DFT results

BLYP predicts that Y3Sn4 (Cmcm) has a calculated band gap of 0.00 eV. r2SCAN meta-GGA predicts that Sr₄In₂Ga (R-3m) has a calculated band gap of 0.00 eV. HSE06 hybrid DFT predicts that In₃AlSb₃As (Amm2) has a calculated band gap of 0.34 eV. HSE03 predicts that a sheet of ZnMoF6 (C2/m) (2 layers) has a calculated band gap of 1.93 eV. HISS predicts that a (110) slab of iron(II) fluoride (FeF₂) (C2/m) (12.0-Å-thick slab) (remark: not the ground state) has a calculated band gap of 4.47 eV. r2SCAN+SOC gives CuTiGe (Pnma) a calculated band gap of 0.00 eV. r2SCAN meta-GGA predicts that LuTlPo₂ (R-3m) has a calculated band gap of 0.75 eV. HSE06 hybrid DFT predicts that a (001) surface slab of Au₂Al (approximately 11 Å thick, with Cu on the outermost Au sites) has a calculated band gap of 0.00 eV. WC predicts that Ba₂SrTiAl₂O₉ (P-3m1) has a calculated band gap of 0.00 eV. HISS predicts that the (100) surface of Sn2Te5 (C2/m) (17.5 Å film) has a calculated band gap of 1.40 eV. DFT-LDA gives a free-standing 2D crystal of TiSn₃S₂Se₆ (Cm) (2L) a calculated band gap of 0.00 eV. TASK predicts that CaAgSb (Pnma) has a calculated band gap of 0.45 eV. HSEsol predicts that the (100) Mg₂HgZnSe₄ surface (I-42m) (14.8-Å-thick slab) has a calculated band gap of 2.11 eV. HISS predicts that the (100) Sr₅N₂S₂ surface (C2/m) (11.3-Å-thick slab) has a calculated band gap of 2.09 eV. LDA (VWN)+SOC predicts that Yb2O2S (P-3m1) has a calculated band gap of 0.00 eV. DFT-LDA gives a (001) film of Ge3Te4 (about 12 Å thick) a calculated band gap of 0.00 eV. HSE06 hybrid DFT gives a (110) surface slab of Cs₂TcBr₆ (thickness ≈ 11 Å, indices referred to the ordered cell, Cl substituted for the outermost Br) (remark: doubtful: the run may have ended in a false, metastable or unconverged electronic or spin state) a calculated band gap of 0.00 eV. SCAN+rVV10 predicts that the (010) Bi₃InS₆ surface (P2₁/m) (8.0-Å-thick slab) has a calculated band gap of 1.44 eV. HSE06 hybrid DFT predicts that Au₈ZnAl₂ (P-1) has a calculated band gap of 0.00 eV. HSE06 hybrid DFT predicts that La3SiC2O9F3 (Amm2) has a calculated band gap of 6.69 eV. DFT-LDA gives Hf5MoSi4 (P4/m) a calculated band gap of 0.00 eV. HSE06 hybrid DFT predicts that the (11-20) surface of V2SnO6 (P-31m) (9.7 Å film) has a calculated band gap of 1.79 eV. r2SCAN meta-GGA gives In₃Ga₅Al₂As₂Sb₈ (Pm) a calculated band gap of 0.00 eV. r2SCAN meta-GGA predicts that a (001) surface slab of Ba₂CoN₂ (thickness ≈ 13 Å, indices referred to the ordered cell, C substituted for the outermost N) has a calculated band gap of 0.51 eV.